Simulation summary

According to PET-OMat-S (machine-learned potential), ordered Sr0.5Ca0.5O (R-3m) (-3% biaxial strain in the (11-20) plane) has an energy relative to the unstrained cell of 18.61 meV/atom and a mean in-plane stress, positive in tension of -6.481 GPa.
At the PBEsol level, ZrAuZn4 (P6/mmm) (remark: without LO-TO splitting) shows a highest zone-center phonon frequency of 228 cm-1.